Crystal	Space group	Case	Theory	Remark	Result	measured
pyrite-type N2Si	-	+2.4% biaxial strain in the (001) plane	DFT (LDA)	-	lowest q = 0 optical phonon frequency ν_opt (minus sign if imaginary) 387.0 cm^-1; ⟨ε_∞⟩ 5.594; long-wavelength refractive index n_∞ averaged over polarisation directions 2.365	-
Y3Hf2ZrP6	C2/m	-	PET-MAD-S 1.6 (machine-learned potential)	-	incompressibility 106 GPa	-
AlCaGa2Mg	I-4m2, No. 119	-	DFT (PBEsol)	-	electrical resistivity at 300 K 12 uOhm cm	-
ordered Hg0.8Mg0.2Se0.8Te0.2	Imm2, No. 44	-	MACE-MPA-0 (machine-learned potential)	without LO-TO splitting	maximum zone-center phonon frequency (no LO-TO splitting) 251 cm^-1	-
ordered MoOBr3.5Cl0.5	P1, No. 1	-	r²SCAN+D3(BJ)	-	highest zone-center phonon frequency of the computed cell 971.6 cm^-1; ΔE_mix vs. I4 MoOCl4 and I4 MoOBr4 1.054 meV atom⁻¹	-
S6SnTiZr	Cm, No. 8	-	r²SCAN+D3(BJ)	-	effective mass of electrons 0.74 mₑ	-
ordered NaBr0.5Cl0.5	P4/nmm, No. 129	2 + 2 superlattice	PET-OMAD-S+D3(BJ) (machine-learned potential)	-	atomic volume 23 Å3/atom	-
CuRu	P4/mmm, No. 123	-	DFT (PBEsol)	-	incompressibility 243 GPa	-
Ag3KSe2	P-3m1, No. 164	-	hybrid DFT (HSE06)	-	calculated minimum direct band gap 2.798 eV	-
BrH2ISr2	P4mm, No. 99	-	HSEsol	-	atomic volume 23 Å3/atom	-
CuAlSeS	Pm	-	DFT (PBEsol)	-	ε(0) 7	-
ordered Ga0.75Al0.25P0.5Sb0.5	Cmm2, No. 35	+4.5% uniaxial strain along [001]	BLYP	-	E(ε) − E(0) 11.38 meV atom⁻¹; σ_uniaxial (tensile > 0) 3.041 GPa	-
Ti3W5	P-4m2, No. 115	-	r²SCAN+SOC	-	atomic volume 16 Å3/atom	-
As3Ga4In2P3	P3m1, No. 156	-	DFT (r2SCAN)	-	unit-cell parameter a 4.033 Å; unit cell dimension c 19.86 Å; mass density 4.904 g/cm³; mean nearest-neighbour distance 2.431 Å	-
Cu3Au-type Pt3Sn	-	+2% biaxial strain in the (001) plane	WC	-	near-Fermi-level density of states (DOS, window half-width ≈ 0.2 eV) 0.287 states/eV per atom; average v_F 3.299 10⁵ m/s	-
NbO4Y	P2/c, No. 13	+1.2% uniaxial strain along [100]	CHGNet 0.3.0 (machine-learned potential)	without LO-TO splitting	maximum zone-center phonon frequency (no LO-TO splitting) 739 cm^-1	unstrained NbO4Y (M fergusonite (monoclinic), C2/c): highest zone-centre phonon 832 cm⁻¹ (Raman-active modes only, Raman spectroscopy)
In2Se	R-3m, No. 166	on the lattice of In2S	DFT (PBEsol)	-	calculated energy gap 0.0 eV	-
RhW	Pmma, No. 51	-	DFT (r2SCAN)	-	e-ph coupling constant 0.601; electron mean free path λ (300 K) 6.115 nm	-
Ca2FP	Pmmn, No. 59	-	r²SCAN+D4	-	atomic volume 21 Å3/atom	-
B4Zr3	Immm, No. 71	-	hybrid DFT (HSE06)	-	lowest q = 0 optical phonon frequency ν_opt (minus sign if imaginary) 201.2 cm^-1	-
GeO2	Pa-3, No. 205	-	hybrid DFT (HSE06)	-	unit-cell parameter a 4.681 Å; mass density 6.777 g/cm³; mean nearest-neighbour distance 1.913 Å; minimum pair distance r_min around Ge sites 1.913 Å	GeO2 (α, tetragonal, P42/mnm): density 6.239 g/cm³ (293 K)
Ba2CaSe4Sn	P2/m, No. 10	-	PBEsol+D3(BJ)	doubtful: it includes the strain energy of another functional's geometry	formation energy per atom -1.6 eV per atom	-
Ga5P3Sb2	I-4m2	-	DFT (r2SCAN)	-	formation energy per atom -0.3 eV per atom	-
AsIn5N2P2	R3m, No. 160	-	vdW-DF3-opt1	-	near-Fermi-level density of states (DOS, window half-width ≈ 0.2 eV) 0.081 states/eV per atom	-